Ba2SnS4 (P21/c): theory against experiment

Density
- calculated, HSE06 hybrid DFT: 4.22 g/cm³
- calculated, r2SCAN meta-GGA: 4.21 g/cm³
- calculated, r2SCAN+rVV10: 4.31 g/cm³
- lab: 4.24 g/cm³ (α, monoclinic, calculated from lattice parameters, X-ray)